gallium mononitride, interstitial H paired with interstitial F ($\mathrm{H_{i}}$–$\mathrm{F_{i}}$), q = 0, point group Cs; RPBE at r2SCAN's lattice; d(H–N) at the defect: 1.014 Å; d(H···F) from the defect H to the closest acceptor it faces: 1.921 Å; d(F–H) at the defect: 1.921 Å